First-principles data

We ran harmonic transition-state theory on r2SCAN+rVV10//rev-vdW-DF2 on scission of surface-bound AlH(CH3) into surface-bound AlH and CH3 on the Al/Ir termination of IrAl(110) (remark: the same calculation in rev-vdW-DF2 missed its lab check on barriers; a bond is so stretched that an adsorbate may be little more than its pieces; the barrier may be far too high, as the path may not begin at the reactant's lowest pose; an earlier saddle may be higher) and found that its log10 of the forward rate constant in s⁻¹ at 200 °C is -4.1, its log10 of the forward rate constant in s⁻¹ at 300 °C is -1.4 and its log10 of the forward rate constant in s⁻¹ at 400 °C is 0.5.

When the reaction OH* + iPrOH → OiPr* + H2O (iPrOH = isopropanol) on non-crystalline Al2O3 with 7.2 surface OH groups per square nanometer (1.11 nm² cell) is calculated with HSE06-D3(BJ)//r2SCAN+rVV10 (remark: not checked against measurements; one patch of a glass that a learned potential made; the slab has a lower form), the final-state energy with products adsorbed, relative to reactants at infinite separation is -0.74 eV, the reaction energy between isolated reactants and isolated products is -0.15 eV and the energy required to desorb the gaseous product is 0.59 eV.